Simulation summary

rVV10 predicts that SnSe2 [R-3m] (at 3 GPa) has a lowest optical phonon at the zone centre (negative if imaginary) of 99.23 cm⁻¹.